PBEsol on r2SCAN geometries run on gallium in place of an tantalum atom in amorphous Ni50Ta50, average over sites (remark: not checked against measurements; a learned potential made the glass; only 2 sites gave a value) finished: substitution energy (against bulk Ga and bulk Ta) = -0.65 eV
ωB97M-V/SMD//B3LYP-D4 run on second intermediate in the aqueous cleavage of the Si-N bond of Si(NH2)2-NH in the ring Si(NH2)2NH(SiH2NH)3 (a cluster model of silicon nitride) by acid hydrolysis with H3O⁺, 3 further explicit waters, etchant at 1 mol/L, associative path; at this point: adduct finished: Si-N Wiberg bond order (bond to the leaving group) = 0.70, intrinsic atomic orbital charge on the central Si = 1.71 e, intrinsic atomic orbital charge on the leaving N = -1.17 e, Si-O Wiberg bond order (new bond) = 0.49
DD-PBE0 on HSE06 geometries run on zinc-blende GaAs in F-43m, Ga on As's site next to N on As's site, charge -1, spin 1/2, about C1 symmetry, nucleus: Ga with 1 N at 2.07 Å, 1 Ga at 2.43 Å and 2 As at 2.56 to 2.59 Å, 2.43 Å from the atom with the most spin (remark: the isotropic part lacks core polarization) finished: isotropic ⁶⁹Ga hyperfine coupling a = 73.2 MHz, axial ⁶⁹Ga hyperfine coupling b (A∥ = a + 2b) = 9.84 MHz
HISS run on Ge on Si's site near the interface of HfO2/SiO2 on Si(001), 2.5 Å into the amorphous SiO2 from interface 2, the first interface of SiO2 with HfO2, at a site bonded to 4 O (remark: one site in one model; shallow levels aren't counted) finished: stable charge across the gap of Si = 0.00 e
optB88-vdW//rev-vdW-DF2 run on reaction Ta(NH2)(Cp)* + H* → Ta(NH2)* + CpH* on N-terminated ε-TaN(10-11) (remark: the same calculation in rev-vdW-DF2 missed its lab check; the surface itself rearranges; a much lower path may exist; the path's real top is probably higher; only an estimate, as no saddle converged) finished: activation barrier from the separately adsorbed reactants = 3.13 eV
harmonic transition-state theory on r2SCAN+rVV10//rev-vdW-DF2 run on reaction Ru(chd)(CO)3* → Ru(cyclo[CH2CHCHCHCHCH])(CO)3* + H* on Al-terminated RuAl(100) precovered with 14.9 Al per nm², 1.61 nm² cell, chd: 1,3-cyclohexadiene (remark: the same calculation in rev-vdW-DF2 missed its lab check on clean surfaces' barriers; the layer is metastable; may be too fast, as any rise to the separated fragments isn't counted) finished: log10 of the reaction probability per collision from the gas (300 °C) = -8.7
r²SCAN run on SiC in P63mc, wurtzite structure, in tension along [10-10], other stresses relaxed finished: shortest Si-C distance (among the unstrained crystal's neighbours, at the highest stress) = 1.89 Å, longest Si-C distance (among the unstrained crystal's neighbours, at the highest stress) = 2.21 Å
rev-vdW-DF2 run on AlFI2 adsorbate on Ni2Al3(10-11), Al-terminated finished: zero-point energy change on adsorption = 0.01 eV, net Bader charge on the adsorbate = -1.20 e, work function change on adsorption (one adsorbate per 1.21 nm²) = 0.75 eV, highest harmonic wavenumber of the adsorbate = 781 cm-1
r²SCAN run on a-In–Ga–Zn–O with cation ratio In:Ga:Zn = 1:2:1, O atom (bonded to 3 Ga at 1.85 to 2.05 Å), no defects, quench #8 (remark: such values missed their lab check; a learned potential made the glass) finished: quadrupole coupling C_Q of ¹⁷O = 5.89 MHz, field-gradient asymmetry η = 0.89
rev-vdW-DF2 run on isolated Sn adatom on the clean, Ti-terminated TiN(111) surface (remark: the same calculation in r2SCAN+rVV10 missed its lab check on barriers; the program warned about an electronic state) finished: hopping diffusion barrier in the easiest direction = 0.122 eV
r²SCAN run on regular As-As bond near the Al2O3/As-terminated In0.5Ga0.5As(001) interface, 1.2 Å into the In0.5Ga0.5As from interface 1, the upper As-terminated (001) face of In0.5Ga0.5As against Al2O3, total charge 0, reaction: among the atoms of As-As + HCl, a step that breaks As-As and As-H and forms As-As and As-H (remark: one path at one site in one model; a more direct path may be much lower; only H's modes are counted, with one too many at the saddle; not checked against measurements) finished: zero-point correction to the forward barrier (with hydrogen) = -0.099 eV, zero-point correction to the forward barrier (with deuterium) = -0.070 eV, zero-point correction to the reverse barrier (with hydrogen) = -0.103 eV, zero-point correction to the reverse barrier (with deuterium) = -0.073 eV, zero-point correction to the reaction energy (with hydrogen) = 0.004 eV, zero-point correction to the reaction energy (with deuterium) = 0.003 eV
r2SCAN on HSE06 geometries run on zinc-blende BN, manganese dopant on a boron site, charge 0, spin 2, about D2d symmetry, nucleus: Mn with 4 N at 1.81 to 1.82 Å, part of the defect and with the most spin (remark: the ground state is unsure) finished: net spin on the atom (in its Voronoi cell) = 3.415 electrons
DD-PBE0 on HSE06 geometries run on diamond (C), substitutional zinc, charge -1, spin 1/2, about C3v symmetry, nucleus: C with 3 C at 1.49 to 1.51 Å and 1 Zn at 1.78 Å, 2.93 Å from the atom with the most spin, mean of 3 alike finished: isotropic ¹³C hyperfine coupling a = 5.02 MHz, axial ¹³C hyperfine coupling b (A∥ = a + 2b) = 6.30 MHz, net spin on the atom (in its Voronoi cell) = 0.047 electrons
PBEsol run on single Hf adatom on the Al(110) surface (remark: the same calculation in r2SCAN+rVV10 missed its lab check on metal adatoms; the adatom is metastable, as it's lower once it enters or rearranges the surface) finished: adsorption energy from the free atom (negative if bound) = -5.876 eV
r2SCAN+rVV10 run on zinc and hafnium co-doped Al0.67Sc0.33N, hexagonal BN-like polymorph with planarity enforced, 8.33% and 8.33% of cation sites respectively, stress-free, Al24Sc16Hf4Zn4N48 SQS supercell, one configuration (remark: not checked against measurements) finished: lattice constant a = 3.477 Å, lattice constant c = 4.372 Å
optB88-vdW//rev-vdW-DF2 run on reaction HF* → F* + H* on Si-terminated PtSi(011) (axes b < a < c) precovered with 5.7 F per nm², slab area 1.58 × 10⁻¹⁴ cm² per cell (remark: the same calculation in rev-vdW-DF2 missed its lab check on clean surfaces' barriers; the surface itself rearranges; the layer rearranges into a lower form than its reference; counts from the reactant's rearranged layer; the top may be too high, as its layer is in a higher form than the reactant's) finished: activation barrier from the adsorbed reactant = 1.19 eV
LAK on r2SCAN geometries run on a-In–Ga–Zn–O with cation ratio In:Ga:Zn = 2:3:1, Zn atom (neighbours O at 1.91, 1.95, 2.10, 2.11 and 2.45 Å; nearest metal Ga at 2.93 Å; 3.05 Å from the defect) at interstitial H (charge +1; as a hydroxyl; nearest metals Ga at 2.5 Å, In at 2.7 Å, In at 2.9 Å, Zn at 3.1 Å and Ga at 3.1 Å) (remark: such values missed their lab check; a learned potential made the glass) finished: quadrupole coupling C_Q of ⁶⁷Zn = -25.3 MHz, field-gradient asymmetry η = 0.68
RPBE//rev-vdW-DF2 run on reaction OH* → H* + O* on Al/Rh-terminated RhAl(110) precovered with 5.9 Al(CH3) per nm², slab area 1.01 × 10⁻¹⁴ cm² per cell (remark: the layer rearranges into a higher form than its reference, and a lower one may exist; only an estimate, as no saddle converged) finished: energy of the transition state less that on the clean surface, both relative to the gas = 1.12 eV
r2SCAN+rVV10 run on TiN/o-Hf0.5Zr0.5O2/TiN stack in short circuit ((001)-oriented Pca2_1 film, N-terminated (111) electrodes), abrupt monodomain MFM stack, ordered alloy of 10 cation layers, rs-TiN strained to the ferroelectric's lattice, P with respect to cubic fluorite (remark: not checked against measurements) finished: mean out-of-plane polar cation-anion offset in the bulk = 0.29 Å
HSE06 run on alpha-Al2O3 in R-3c, chlorine–germanium defect pair (Cl_O–Ge_Al), most stable configuration of each charge state (remark: not checked against measurements) finished: lowest principal value of the elastic dipole (positive if it expands the crystal) (charge -2, Fermi level at the valence band top) = 32.6 eV, middle principal value of the elastic dipole (positive if it expands the crystal) (charge -2, Fermi level at the valence band top) = 54.9 eV, highest principal value of the elastic dipole (positive if it expands the crystal) (charge -2, Fermi level at the valence band top) = 62.5 eV
HSE06 ΔSCF on r2SCAN geometries run on amorphous In-Ga oxide (In:Ga = 1:5), defect-free (remark: such values missed their lab check; a learned potential made the glass) finished: change in the mean binding-energy difference O 1s less In 3d (relative to crystalline In2O3, highest of 8 quenched samples) = 0.41 eV, scatter (1σ) of the change in the mean binding-energy difference O 1s less In 3d (over 8 quenched samples) = 0.1 eV
HSE06 run on amorphous HfO2 on amorphous InGa3Zn2O8, added N atom (bonded to 2 O at 1.26 to 1.37 Å and 1 Hf at 2.17 Å; 0.3 Å into the amorphous HfO2 from the interface) at an O vacancy with added N (charge +4; spin moment 1 μB; 0.3 Å into the amorphous HfO2 from the interface) in a stack (remark: one small model of the interface; includes a wider rearrangement of the stack; atoms move off their sites) finished: intrinsic-atomic-orbital (IAO) charge of N (ground state) = 0.12 e
r²SCAN run on an extra W atom in amorphous Ta3N5, charge +4, Fermi level at mid-gap, mean over cells' lowest sites (remark: not checked against measurements; a learned potential made the glass; charge or spin leaves the guest in some cells; the glass settled further in some cells; an electronic state is unsure) finished: solution energy (against bulk W) = -3.60 eV, solution energy (against a free W atom) = -11.52 eV
r²SCAN run on amorphous Ga-Zn-O with Ga:Zn = 1:5, Zn atom (bonded to 4 O at 1.87 to 2.34 Å), no defects, quench #3 (remark: such values missed their lab check; a learned potential made the glass) finished: quadrupole coupling C_Q of ⁶⁷Zn = 37.7 MHz, field-gradient asymmetry η = 0.78